DFT results

compound & case & method & remark & result \\
\hline
(001)-oriented Si with an otherwise H-saturated 2×1 surface reconstruction & reaction PCl3(g) → PCl2* + Cl* (dissociative adsorption) at the two atoms of one dimer (bare Si and bare Si), 2.36 nm² cell & r2SCAN+rVV10 & not checked against measurements & energy of adsorption of the unreacted species (exothermic taken as negative) -1.01 eV; product energy relative to the isolated reactants -3.20 eV \\
2×1-reconstructed Ge(100) with each dimer atom terminated by one H & reaction Ge-H* + Hf(NEtMe)4 → Ge-NEtMe* + HfH(NEtMe)3 (ligand's swap with surface hydrogen), 1.28 nm² cell & RPBE//r2SCAN+rVV10 & not checked against measurements & precursor-state adsorption energy before reaction (negative = bound) 0.65 eV; energy change on going from the separated reactants to the separated products 1.04 eV; reaction energy excluding product desorption (separated reactants to adsorbed products) 2.30 eV; product desorption energy -1.27 eV \\
α-cristobalite SiO2(101) with 4.9 Si-CH3 per nm² & etch step (*O)3Si(CH3) + HCl(g) → (*O)2SiCl(CH3) + *OH (HCl breaking the Si-O back bond), 1.63 nm² cell & HSE06-D3(BJ)//r2SCAN+rVV10 with a ωB97M-V cluster correction & not checked against measurements & adsorption energy of the pre-reaction complex (negative if exothermic) -0.33 eV; ΔE (separated reactants → product) 0.69 eV \\
β-Si3N4(0001) with mixed NH2 (6.0 per nm²) and NH (6.0 per nm²) termination & reaction N-H* + SbCl3 → N-SbCl2* + HCl (first ligand exchange), 1.50 nm² cell & RPBE//r2SCAN+rVV10 & not checked against measurements & precursor-state adsorption energy before reaction (negative = bound) -0.08 eV; energy change on going from the separated reactants to the separated products 1.18 eV; energy of reaction from isolated reactants to isolated products, at the best site identified 0.75 eV \\